| Compound | Space group | System | Theory | Remark | Result | lab value |
|---|---|---|---|---|---|---|
| MoTiCN | #156 | - | PBE | - | DOS within ~0.2 eV of E_F 0.892 states/eV per atom; average band velocity magnitude at E_F 2.582 10⁵ m/s | - |
| Ti4CN3 | C2/m | +2.4% biaxial strain in the (001) plane | PBEsol | - | DOS within ~0.2 eV of E_F 0.366 states/eV per atom; energy relative to the unstrained structure 20.34 meV atom⁻¹; average of the two in-plane principal stresses (tension taken as positive) 13.89 GPa | - |
| Fe4CuNi2 | R-3m | - | AM05 | - | DOS within ~0.2 eV of E_F 1.167 states/eV per atom; spin polarization around the Fermi energy -70.85 %; maximum local spin moment 2.713 μ_B | - |
| ordered HgTe0.5S0.5 | #46 | - | PBEsol | - | DOS within ~0.2 eV of E_F 0.389 states/eV per atom | - |
| Ga3SbS4 | I4/mmm | -3% biaxial strain in the (001) plane | PBE | doubtful | DOS within ~0.2 eV of E_F 0.429 states/eV per atom | - |
| Hf3BC2 | #139 | at 12 GPa | PBEsol | - | DOS within ~0.2 eV of E_F 0.257 states/eV per atom | - |
| CsBaSb4 (cesium barium antimonide) | #6 | ε_biax = +1% in the (100) plane | TPSS | - | DOS within ~0.2 eV of E_F 0.306 states/eV per atom | - |
| Pt-Ag-Cu compound Pt2AgCu | #225 | - | r2SCAN | - | DOS within ~0.2 eV of E_F 0.908 states/eV per atom; average band velocity magnitude at E_F 3.146 10⁵ m/s | - |
| SnSi4C3Ge2 | #156 | - | r2SCAN | - | DOS within ~0.2 eV of E_F 0.135 states/eV per atom | - |
| Mg3CuCl8 (magnesium copper chloride) | - | 2D sheet, biaxial strain ε_∥ = +0.8% | PBEsol | - | DOS within ~0.2 eV of E_F 0.363 states/eV per atom; spin polarization around the Fermi energy -98.29 %; maximum local spin moment 0.501 μ_B | - |
| V2Zr3CN4 | #166 | keeping the Ti3V2CN4 lattice | PBE | - | DOS within ~0.2 eV of E_F 0.358 states/eV per atom | - |
| Ti5Se4 (titanium selenide) | #87 | ε_biax = +1.5% in the (001) plane | r2SCAN | - | DOS within ~0.2 eV of E_F 0.750 states/eV per atom; energy relative to the unstrained structure 4.870 meV atom⁻¹; average of the two in-plane principal stresses (tension taken as positive) 2.658 GPa | - |
| Cu-Ni compound CuNi | #166 | keeping the PdNi lattice | PBEsol | doubtful | DOS within ~0.2 eV of E_F 1.035 states/eV per atom; spin polarization around the Fermi energy -31.45 % | - |
| Ti-Ag-Cu compound Ti2AgCu | #99 | under +2.25% shear between [001] and [100] | r2SCAN | - | DOS within ~0.2 eV of E_F 0.546 states/eV per atom; average band velocity magnitude at E_F 3.809 10⁵ m/s | - |
| Cr3B4 | Immm | +4.5% biaxial strain in the (100) plane, other dimensions held | PBEsol | - | DOS within ~0.2 eV of E_F 0.725 states/eV per atom; energy relative to the unstrained structure 69.70 meV atom⁻¹; average of the two in-plane principal stresses (tension taken as positive) 29.68 GPa | - |
| D022 Pd3V | #139 | (001)-plane biaxial strain: +2.4%, cell clamped out of plane | PBE | - | DOS within ~0.2 eV of E_F 0.852 states/eV per atom; average band velocity magnitude at E_F 2.840 10⁵ m/s; spin polarization around the Fermi energy 39.31 %; maximum local spin moment 0.671 μ_B | - |
| BiRuO3 (bismuth ruthenium oxide) | #161 | - | r2SCAN+rVV10 | - | DOS within ~0.2 eV of E_F 0.637 states/eV per atom | - |
| CoVSe4 (cobalt vanadium selenide) | #65 | at 5 GPa | BLYP | - | DOS within ~0.2 eV of E_F 0.988 states/eV per atom | - |
| NiAs-type CrTe | P63/mmc | - | LDA | - | DOS within ~0.2 eV of E_F 0.680 states/eV per atom; spin polarization around the Fermi energy 38.39 %; maximum local spin moment 3.720 μ_B | ordered moment = 2.45 μB (NiAs type, for Cr) |
| Fe-Co-Ni compound Fe2Co3Ni3 | #99 | ε_biax = -3% in the (001) plane | PBEsol | - | DOS within ~0.2 eV of E_F 0.871 states/eV per atom; spin polarization around the Fermi energy -46.89 %; maximum local spin moment 2.647 μ_B; energy relative to the unstrained structure 17.67 meV atom⁻¹; average of the two in-plane principal stresses (tension taken as positive) -8.817 GPa | - |
| LiZnB2 (lithium zinc boride) | #187 | at 4 GPa | PBE | - | DOS within ~0.2 eV of E_F 0.145 states/eV per atom | - |
| LiZn3 | P63/mmc | - | revPBE | - | DOS within ~0.2 eV of E_F 0.240 states/eV per atom | - |
| LiLaSb2 (lithium lanthanum antimonide) | #129 | ε_biax = -2.25% in the (001) plane | PBE | doubtful | DOS within ~0.2 eV of E_F 0.146 states/eV per atom | - |
| Se | C2/m | - | LDA | doubtful | DOS within ~0.2 eV of E_F 0.237 states/eV per atom | - |